{"formula": "carbon at an interstitial site near the interface of nitrided SiO2 with the polar basal faces of 4H-SiC", "case": "0.6 Å into the amorphous SiO2 from interface 2, the C face, (000-1), of 4H-SiC against nitrided SiO2, bonded to 1 C + 1 O at charge +2, bonded to 1 C + 1 O + 1 Si at charge -2", "xc": "HSE06", "remark": "one site in one model; one charge is only metastable; includes a wider rearrangement of the stack; the defect moves or rebonds away from this site; this method missed its lab check", "defect level (0/-1) above EV of 4H-SiC [eV]": 3.18, "depth of the 0/-1 charge transition level below the conduction band edge of 4H-SiC [eV]": -0.05, "ε(0/-1) − E_VBM, a-SiO2 [eV]": 5.46, "depth of the (0/-1) defect level below the conduction band edge of amorphous SiO2 [eV]": 2.01, "defect level (-1/-2) above EV of 4H-SiC [eV]": 4.25, "depth of the -1/-2 charge transition level below the conduction band edge of 4H-SiC [eV]": -1.12}